{"formula": "Sc₁₁V₄O₂₅", "sg": "P1", "xc": "r2SCAN+U", "remark": "the magnetic order is undecided", "largest site-resolved magnetic moment [Bohr magnetons]": 0.78, "magnetisation μ_0M [T]": 0.08, "energy of the lowest non-ferromagnetic order relative to the ferromagnetic state [meV per magnetic atom]": 0.0}
{"formula": "Ca3CdO4", "sg": "Pm-3m", "xc": "DFT-r2SCAN", "calculated density [g/cm3]": 4.54, "energy relative to competing phases [meV/atom]": 2, "energy of cohesion [eV atom⁻¹]": 5.07}
{"formula": "Sc₃HfN", "sg": "P3̄m1", "xc": "DFT-r2SCAN", "calculated density [g/cm3]": 5.76, "energy relative to competing phases [meV/atom]": 43, "energy of cohesion [eV atom⁻¹]": 5.49, "electronic density of states at the Fermi level N(E_F) [per eV per atom]": 0.64}
{"formula": "ordered RhIn₀.₅Ga₀.₅", "sg": "Fm3̄m", "case": "(331) surface plane", "xc": "r2SCAN+rVV10", "specific surface energy [J/m^2]": 1.63}